[r2SCAN meta-GGA] VPt2S4Te2 [C2/m, no. 12], two-dimensional crystal, 2-layer stack: net spin moment = 0.14 Bohr magnetons per atom